NaBeB3O6 (space group Pna21, no. 33); r2SCAN; mean atoms-in-molecules (AIM) charge on Na 0.91 e; mean atoms-in-molecules (AIM) charge on Be 1.76 e; mean atoms-in-molecules (AIM) charge on B 2.42 e; mean atoms-in-molecules (AIM) charge on O -1.66 e